DFT results

Crystal, Symmetry, Theory, Result
Ca₄U₂O₉, P3̄c1, r2SCAN+U, energy above the ground-state hull 35 meV atom⁻¹; ρ_calc 5.78 g/cm3
LaMgIn₂, Cmcm, r2SCAN, position of the reflectivity dip 520 nm; reflectance R(λ_dip) 56 %